Simulation summary

crystal  space group  system  method  remark  result
cubic spinel zinc indate  -  uniaxial [111] strain of +1%  DFT (PBE)  -  strain energy Es 0.667 meV atom⁻¹; uniaxial stress (+ tensile, − compressive) 1.760 GPa
Al3GaN4  No. 215  under 12 GPa pressure  DFT (PBEsol)  without LO-TO splitting  highest phonon wavenumber at q = 0 (without LO–TO splitting) 749 cm^-1